Ti2Ta2Nb2C3 (space group C2/m), (001) surface, 14.5 Å film
functional: r²SCAN
work function: 4.52 eV

Pd7Ru (space group Fm-3m, No. 225), neutral ruthenium vacancy, cell size N_atoms = 32
functional: r²SCAN
electronic density of states near the Fermi level (within about 0.4 eV): 1.567 states/eV per atom

Cu2KSe4Ta (space group Pm, No. 6), neutral potassium vacancy, 32-atom cell, μi = μi(pure element)
functional: SevenNet-l3i5 (machine-learned potential)
energy of formation: 2.28 eV

TiAl3-type Pd3In (space group I4/mmm), Re substituting for In, 1 in 8
functional: DFT-LDA
electronic density of states near the Fermi level (within about 0.4 eV): 0.607 states/eV per atom

Ca2Pd2Si (space group Fdd2), neutral Si vacancy, 30-atom cell
functional: MS1
electronic density of states near the Fermi level (within about 0.4 eV): 0.363 states/eV per atom

CdSe12Ta5 (space group P3, No. 143), near configuration
functional: HSE06+D3(BJ)
electronic density of states near the Fermi level (within about 0.4 eV): 0.522 states/eV per atom

Au2S4SnSr (space group I222, No. 23), (010) surface, 7.6 Å slab
functional: GGA-PBEsol
surface energy γ: 0.32 J/m²

NbSiY (space group P4/nmm, No. 129), scandium incorporated on the niobium sublattice, 1-in-8 replacement
functional: r2SCAN+SOC
electronic density of states near the Fermi level (within about 0.4 eV): 0.742 states/eV per atom

CuFe4MnO8 (space group F-43m, No. 216), neutral iron vacancy, cell size N_atoms = 28
functional: r²SCAN
mean outward NN displacement Δr around the defect: 0.243 Å
maximum host-atom displacement Δr_max: 0.319 Å

BeGeLi2Se4 (space group I-4, No. 82)
functional: GGA-PBEsol
me*: 0.65 m_e

Cu2FeS4Sn (space group I-42m, No. 121), cadmium incorporated on the copper sublattice, 1-in-8 replacement
functional: PET-OMat-S (machine-learned potential)
remark: not the ground state
ΔE_sub: -0.04 eV

Ni3Pt13 (space group Amm2, No. 38), neutral platinum vacancy (site 6 of 7), cell size N_atoms = 32
functional: HISS
remark: doubtful: the run may have ended in a false, metastable or unconverged electronic or spin state
electronic density of states near the Fermi level (within about 0.4 eV): 0.454 states/eV per atom
spin polarisation near the Fermi level: -21.79 %
cell spin magnetic moment: 17.95 μ_B
maximum site-projected spin moment: 1.534 μ_B